Simulation summary

[optB88-vdW] MoCoAl2 (space group P4/mmm) (remark: not the ground state; doubtful): DOS near EF (about ±0.2 eV) = 0.911 states/eV per atom, average Fermi velocity = 2.612 10⁵ m/s
[PBEsol] InCu (space group #191): computed band gap Eg = 0.0 eV
[r2SCAN] SnSi3CGe3 (space group #160): unit-cell edge length a = 3.831 Å, cell length c = 37.63 Å, density = 4.508 g/cm³, ⟨dNN⟩ = 2.241 Å
[PBEsol] YZrSnC (space group P63mc): minimum optical phonon frequency ω_min at the Γ point (imaginary modes negative) = 57.16 1/cm, phonon contribution to the basal-plane electrical resistivity at 300 K = 12.21 uOhm cm, phonon-induced electrical resistivity in the c direction at 300 K = 186.7 uOhm cm, electron-phonon coupling constant λ = 0.203, electron MFP at 300 K = 13.52 nm
[PBEsol] AlIn2 (space group #12): heat of formation = 0.1 eV per atom
[LDA] ordered Ga0.25Al0.75As0.75Sb0.25 (space group #38): average volume per atom = 24 Å^3/atom
[HSE06] Mn3VNb2 (space group #123), (110)-plane biaxial strain: +3%, cell clamped out of plane (remark: without LO-TO splitting): top zone-centre optical mode = 335 1/cm
[PBEsol] hexagonal Co2Ge (space group P63/mmc): average volume per atom = 11 Å^3/atom
[PBEsol] Zn4Cd2TeSSe4 (space group #1): average volume per atom = 24 Å^3/atom
[HSE12s] rock-salt ScSe (space group #225): computed band gap Eg = 0.0 eV
[MACE-MPA-0 (machine-learned potential)] Al4Pt2Co (space group #166), (0001) plane strained biaxially by +2.4% (remark: without LO-TO splitting): top zone-centre optical mode = 320 1/cm
[HSE06] AlNi4As3 (space group #187) (remark: doubtful: it includes the strain energy of another functional's geometry): heat of formation = -0.4 eV per atom
[HSE06] CsK2AgO2 (space group I4/mmm): computed direct band gap = 2.936 eV, orientationally averaged effective hole mass (harmonic average) = 2.253 m0
[SevenNet-0 (machine-learned potential)] Hf2GeN4 (space group #164) (remark: without LO-TO splitting): top zone-centre optical mode = 873 1/cm
[PBEsol] ordered CdS0.25Se0.75 (space group #115) (remark: without LO-TO splitting): top zone-centre optical mode = 259 1/cm
[r2SCAN] MoRu2RhAl2 (space group P4mm): heat of formation = -0.6 eV per atom